First-principles data

formula & symmetry & functional & energy offset between the first and second valence bands [eV] \\
\hline
PtSbP & P2₁3, No. 198 & DFT (r2SCAN) & 0.66 \\
SrMg₂Ga₂N₄ & Cm, No. 8 & DFT (r2SCAN) & 0.01 \\
Li₃In(PO₄)₂ & C2/m, No. 12 & DFT (r2SCAN) & 0.44 \\
K₂TiSi₃O₉ & P6₃/m, No. 176 & DFT (r2SCAN) & 0.00 \\
KHgTlSe & F4̄3m, No. 216 & r2SCAN+rVV10 & 0.74 \\
Li4CaN2 & I41/amd & DFT (r2SCAN) & 0.09 \\
K2LaNb5O15 & P4/mbm & DFT (r2SCAN) & 0.00 \\
Ba3SrNb2O9 & P63/mmc & DFT (r2SCAN) & 0.00 \\
Cr₂ZrO₈ & Pmn2₁, No. 31 & DFT (r2SCAN) & 0.00 \\
CaBiO₂At & I4mm, No. 107 & DFT (r2SCAN) & 0.78 \\
RaYAgS₃ & C2/m, No. 12 & r2SCAN+rVV10 & 0.44 \\
Rb₂Li₂TiSe₄ & P4₂/mcm, No. 132 & r2SCAN+rVV10 & 0.38 \\